triclinic Cr1 Dy6 S14 Si2 (space group No. 1) | r2SCAN shifted to the HSE06 gap (remark: 4f levels left out) | computed onset–gap separation (E_onset − E_gap): 0.15 eV | threshold energy for direct absorption of 10 per micrometer: 4.31 eV | direct contribution to the absorption coefficient at 589 nm: 1.8 per μm | maximum theoretical PV efficiency for a 0.5-micrometer-thick absorber (direct absorption only): 21.6 %
tetragonal Ac1 Ag1 O1 S1 (space group No. 129) | r2SCAN shifted to the HSE06 gap | computed onset–gap separation (E_onset − E_gap): 0.04 eV | threshold energy for direct absorption of 10 per micrometer: 3.78 eV | direct contribution to the absorption coefficient at 589 nm: 0.00 per μm | maximum theoretical PV efficiency for a 0.5-micrometer-thick absorber (direct absorption only): 16.8 %
Na2LiAsS4 (space group I-42m) | r2SCAN shifted to the HSE06 gap | computed onset–gap separation (E_onset − E_gap): 0.79 eV | threshold energy for direct absorption of 10 per micrometer: 4.05 eV | direct contribution to the absorption coefficient at 589 nm: 0.00 per μm | maximum theoretical PV efficiency for a 0.5-micrometer-thick absorber (direct absorption only): 1.8 %
rhombohedral As2 Ba2 Eu1 O8 (space group No. 166) | r2SCAN shifted to the HSE06 gap | computed onset–gap separation (E_onset − E_gap): 1.04 eV | threshold energy for direct absorption of 10 per micrometer: 8.10 eV | direct contribution to the absorption coefficient at 589 nm: 0.00 per μm | maximum theoretical PV efficiency for a 0.5-micrometer-thick absorber (direct absorption only): 1.3 %
triclinic C₂H₁₈N₁₈ (space group No. 2) | r2SCAN+rVV10 shifted to the HSE06 gap | computed onset–gap separation (E_onset − E_gap): 0.05 eV | threshold energy for direct absorption of 10 per micrometer: 3.61 eV | direct contribution to the absorption coefficient at 589 nm: 0.00 per μm | maximum theoretical PV efficiency for a 0.5-micrometer-thick absorber (direct absorption only): 1.6 %
LiInTeSe (space group I212121) | r2SCAN+rVV10 shifted to the HSE06 gap | computed onset–gap separation (E_onset − E_gap): 0.02 eV | threshold energy for direct absorption of 10 per micrometer: 3.06 eV | direct contribution to the absorption coefficient at 589 nm: 0.00 per μm | maximum theoretical PV efficiency for a 0.5-micrometer-thick absorber (direct absorption only): 13.8 %
CsBiGeTe3 (space group P21/m) | r2SCAN shifted to the HSE06 gap + SOC | computed onset–gap separation (E_onset − E_gap): 0.24 eV | threshold energy for direct absorption of 10 per micrometer: 1.30 eV | direct contribution to the absorption coefficient at 589 nm: 30 per μm | maximum theoretical PV efficiency for a 0.5-micrometer-thick absorber (direct absorption only): 23.0 %
orthorhombic Ba1 Hg1 S2 (space group No. 26) | r2SCAN+rVV10 shifted to the HSE06 gap | computed onset–gap separation (E_onset − E_gap): 0.08 eV | threshold energy for direct absorption of 10 per micrometer: 2.88 eV | direct contribution to the absorption coefficient at 589 nm: 2.5 per μm | maximum theoretical PV efficiency for a 0.5-micrometer-thick absorber (direct absorption only): 20.5 %
monoclinic In1 O4 Tl5 (space group No. 12) | r2SCAN+rVV10 shifted to the HSE06 gap | computed onset–gap separation (E_onset − E_gap): 0.61 eV | threshold energy for direct absorption of 10 per micrometer: 1.64 eV | direct contribution to the absorption coefficient at 589 nm: 15 per μm | maximum theoretical PV efficiency for a 0.5-micrometer-thick absorber (direct absorption only): 12.8 %
tetragonal F1 Nd1 Te1 (space group No. 129) | r2SCAN shifted to the HSE06 gap (remark: 4f levels left out) | computed onset–gap separation (E_onset − E_gap): 0.27 eV | threshold energy for direct absorption of 10 per micrometer: 2.79 eV | direct contribution to the absorption coefficient at 589 nm: 3.1 per μm | maximum theoretical PV efficiency for a 0.5-micrometer-thick absorber (direct absorption only): 25.4 %
monoclinic Li1 S3 Sb1 Sr1 (space group No. 14) | r2SCAN shifted to the HSE06 gap | computed onset–gap separation (E_onset − E_gap): 0.21 eV | threshold energy for direct absorption of 10 per micrometer: 3.12 eV | direct contribution to the absorption coefficient at 589 nm: 0.00 per μm | maximum theoretical PV efficiency for a 0.5-micrometer-thick absorber (direct absorption only): 8.6 %
Na2SrPuS4 (space group P2/m) | r2SCAN shifted to the HSE06 gap | computed onset–gap separation (E_onset − E_gap): 0.30 eV | threshold energy for direct absorption of 10 per micrometer: 2.17 eV | direct contribution to the absorption coefficient at 589 nm: 7.9 per μm | maximum theoretical PV efficiency for a 0.5-micrometer-thick absorber (direct absorption only): 21.2 %
monoclinic Fe1 Li2 O3 (space group No. 5) | r2SCAN+U shifted to the HSE06 gap | computed onset–gap separation (E_onset − E_gap): 0.06 eV | threshold energy for direct absorption of 10 per micrometer: 2.28 eV | direct contribution to the absorption coefficient at 589 nm: 0.00 per μm | maximum theoretical PV efficiency for a 0.5-micrometer-thick absorber (direct absorption only): 17.4 %
monoclinic Cr1 Cu1 S4 Ti1 (space group No. 8) | r2SCAN shifted to the HSE06 gap | computed onset–gap separation (E_onset − E_gap): 0.01 eV | threshold energy for direct absorption of 10 per micrometer: 1.06 eV | direct contribution to the absorption coefficient at 589 nm: 33 per μm | maximum theoretical PV efficiency for a 0.5-micrometer-thick absorber (direct absorption only): 18.7 %
monoclinic Cd1 Cl1 Se1 (space group No. 10) | r2SCAN+rVV10 shifted to the HSE06 gap | computed onset–gap separation (E_onset − E_gap): 0.34 eV | threshold energy for direct absorption of 10 per micrometer: 3.00 eV | direct contribution to the absorption coefficient at 589 nm: 0.00 per μm | maximum theoretical PV efficiency for a 0.5-micrometer-thick absorber (direct absorption only): 10.0 %
orthorhombic P1 S1 Sm1 (space group No. 62) | r2SCAN shifted to the HSE06 gap (remark: 4f levels left out) | computed onset–gap separation (E_onset − E_gap): 0.64 eV | threshold energy for direct absorption of 10 per micrometer: 2.79 eV | direct contribution to the absorption coefficient at 589 nm: 6.1 per μm | maximum theoretical PV efficiency for a 0.5-micrometer-thick absorber (direct absorption only): 16.6 %